Simulation summary

compound	space group	case	theory	remark	result
Ga3Sr2 (001) surface	Cmcm, no. 63	10.8 Å thin film	SOGGA	-	density of states within about 0.2 eV of the Fermi level 0.671 states/eV per atom
rocksalt YSe (001) surface	-	5.7 Å thin film	DFT-LDA	-	density of states within about 0.2 eV of the Fermi level 0.417 states/eV per atom
FeSi	-	(110) thin film, about 14 Å thick, with manganese in place of the outermost iron	r2SCAN meta-GGA	-	density of states within about 0.2 eV of the Fermi level 0.204 states/eV per atom; spin polarisation near the Fermi level -6.52 %; largest spin moment on one atom 2.657 μB
YbCuSb	P63mc	-	DFT (PBEsol)	doubtful	density of states within about 0.2 eV of the Fermi level 1.590 states/eV per atom
PdLa2As (001) surface	Cmcm, no. 63	6.5 Å thin film	HSE06 hybrid DFT	-	density of states within about 0.2 eV of the Fermi level 0.610 states/eV per atom
WTa2ZrC4	-	(11-20) thin film, about 8 Å thick, with niobium in place of the outermost tantalum	r2SCAN meta-GGA	-	density of states within about 0.2 eV of the Fermi level 0.406 states/eV per atom
GaAg2Sr2 (100) surface	C2/c, no. 15	5.0 Å thin film	DFT (PBEsol)	-	density of states within about 0.2 eV of the Fermi level 0.736 states/eV per atom
Al3RhRu2 (110) surface	P4/mmm, no. 123	8.4 Å thin film	DFT-LDA	-	density of states within about 0.2 eV of the Fermi level 0.768 states/eV per atom
Au5Hf	Cmmm, no. 65	-	DFT (PBEsol)	-	density of states within about 0.2 eV of the Fermi level 0.456 states/eV per atom; shear modulus (Hill average) 35.66 GPa; Young's modulus (Hill average) 99.91 GPa; Poisson's ratio (Hill average) 0.401; longitudinal speed of sound in a polycrystal 3.427 km/s; transverse speed of sound in a polycrystal 1.395 km/s
CuIrRu	P4/nmm, no. 129	-	r²SCAN+D3(BJ)-ATM	-	density of states within about 0.2 eV of the Fermi level 0.693 states/eV per atom
MgCa4Sr (101) surface	P4/mmm, no. 123	11.6 Å thin film	HSE12s	-	density of states within about 0.2 eV of the Fermi level 1.011 states/eV per atom
RhPt3	R-3m	-	HSE12s	-	density of states within about 0.2 eV of the Fermi level 1.123 states/eV per atom; mean Fermi velocity 4.375 10⁵ m/s